cyclo[CH(SiI3)CHCHCHCH] adsorbed on a Si/Ti-terminated C54-TiSi2(131) slab (axes a < b < c) was studied in rev-vdW-DF2 (remark: some starts fell apart, so it may be short-lived), where its shortest interfacial I–Ti bond, adsorbate I to surface Ti equals 2.83 Å, its shortest interfacial C–Ti bond, adsorbate C to surface Ti equals 2.32 Å, its longest iodine-silicon bond length in the adsorbate equals 2.66 Å, its adsorbate Si–C bond length equals 1.97 Å and its r_max(C–C), adsorbate-internal bonds equals 1.50 Å.